Calculated properties

Crystal  Space group  Case  Theory  Remark  Result  observed
Cs2 I6 U1  P-3m1  -  r2SCAN  -  volume 48.0 Å³ per atom  -
C3H6S  P21/c  -  r²SCAN+D4  -  calculated smallest direct gap 2.077 eV  -
C6H6B2F2O4  P-1  -  r²SCAN+D3(BJ)  -  energy of formation -0.97 eV per atom  -
Ir1 Si2  Fm-3m  -  sX-LDA  -  calculated band gap 0.00 eV  -
Nb2SC MAX phase  P63/mmc  -  PET-OMat-S (machine-learned potential)  -  volume 14.0 Å³ per atom  -
Ir4 Mg1 Sc1  F-43m  uniaxial strain ε = -0.5% along [111]  HSE06  -  density of states within about 0.2 eV of the Fermi level 0.635 states/eV per atom; energy relative to the unstrained cell 0.406 meV/atom; uniaxial stress, positive in tension -1.567 GPa  -
LaBiIn2O6  Pmn21  +1% biaxial strain in the (010) plane  PBEsol  -  onset of strong absorption (10 per μm) 3.256 eV; reflectance at 589 nm 19.76 %; refractive index at 589 nm 2.600; extinction coefficient at 589 nm 0.000; refractive index at 193 nm 1.988; extinction coefficient at 193 nm 1.403  -
Fe3 Mn2 Zn3  Pmmm  -  PBEsol  -  net moment 1.47 μB per atom  -
Sc2PdCu2  I4/mmm  -  r²SCAN+SOC  doubtful: it includes the strain energy of another functional's geometry  energy of formation -0.52 eV per atom  -
Al3 N4 Ti1  Pm-3m  -  TASK  -  density of states within about 0.2 eV of the Fermi level 0.156 states/eV per atom  -
In4 Sb1  P-3m1  -  r2SCAN  -  volume 26.9 Å³ per atom  -
C1 Si1  I-4  -  PBEsol  -  mean electron mass 0.27 electron masses  C1 Si1 (phase not stated): electron mass = 0.6 m_e
Ti2S3Se  Pm  -  LDA  doubtful: it includes the strain energy of another functional's geometry  energy of formation -1.45 eV per atom  -
Mg1 Ni6 Sc1 Ti4  I4/mmm  -  r2SCAN  -  lattice constant a 4.273 Å; lattice constant c 18.41 Å; density 6.055 g/cm³; mean distance to the nearest neighbour 2.549 Å; shortest distance from Ni to its first shell of neighbours 2.462 Å; longest distance from Ni to its first shell of neighbours 3.022 Å  -
Ba4 Bi1 Br1 Te2  I4/mmm  -  PBEsol  -  bulk modulus 28 GPa  -
Al1 Ir6 Zr1  P4/mmm  -  HSE06  -  elastic constant C33 433.3 GPa; elastic constant C44 207.1 GPa; Poisson's ratio (Hill average) 0.285; longitudinal speed of sound in a polycrystal 5.310 km/s; transverse speed of sound in a polycrystal 2.912 km/s; elastic Debye temperature 395.4 K  -
Ba2TlPCl2  P-6m2  -2.25% uniaxial strain along [1-100], other dimensions held  MACE-MPA-0 (machine-learned potential)  -  energy relative to the unstrained cell 2.312 meV/atom; uniaxial stress, positive in tension -0.918 GPa  -
Ag1 Co2 Nb1  P4/mmm  ordered P4/mmm structure with 67% unlike-atom pairs  PBEsol  -  reflectance at 589 nm 69.29 %; refractive index at 589 nm 4.554; extinction coefficient at 589 nm 5.336; refractive index at 193 nm 1.372; extinction coefficient at 193 nm 2.021  -
Cl1 O4 Sb2 Y1  P4/mmm  -  PBEsol  -  elastic Debye temperature 377.5 K  -
Co2 Fe2 Ni3  Cm  -  HISS  -  net moment 1.77 μB per atom  -
Cd1 Hg1 S4 Zn2  Ama2  -  LDA+U  -  calculated band gap 0.74 eV  -
Ga1 Mg2 O6 V1  R3  lattice parameters set to Mg2InVO6 values  HSE06  -  mean electron mass 1.23 electron masses  -
O2 Rb1 Sm1  R-3m  uniaxial strain ε = +1.5% along [0001]  r2SCAN  -  calculated band gap 0.00 eV  -
Cs1 In1 Mo2 O8  P-3m1  uniaxial strain ε = +1.2% along [11-20]  PBEsol  doubtful  hole mass (harmonic mean over directions) 3.361 m_e  -
ZnHg2SSe2  P3m1  -  PBEsol  -  energy of formation -0.18 eV per atom  -
CS2  Cmce  at 1.5 GPa  HSE06+D3  -  longest distance from C to its first shell of neighbours 1.541 Å; change in volume -19.27 %  -
C4 F6  R-3m  +3% biaxial (0001) strain at constant perpendicular cell length  SevenNet-l3i5+D3(BJ) (machine-learned potential)  -  lowest optical phonon at the zone centre (negative if imaginary) -38.91 cm⁻¹  -
Cu1 Ni1 O2  I4122  +1% biaxial strain parallel to (100)  PBEsol  -  volume 10.1 Å³ per atom  -
CaLaCo4As4  P4/mmm  -  SevenNet-0 (machine-learned potential)  -  volume 17.0 Å³ per atom  -
Ge1 O5 Pb1 Ti1  C2/c  -  PBEsol  -  energy of formation -2.16 eV per atom  -
Mo1 N4 Zr4  I4/m  -0.75% biaxial strain parallel to (001)  PBEsol  -  density of states within about 0.2 eV of the Fermi level 0.219 states/eV per atom; energy relative to the unstrained cell 2.922 meV/atom; mean in-plane stress, positive in tension -4.885 GPa  -
Ba1 Ge1 Hg1 Sr1  F-43m  -  PET-OMAD-S (machine-learned potential)  -  lowest optical phonon at the zone centre (negative if imaginary) 50.53 cm⁻¹  -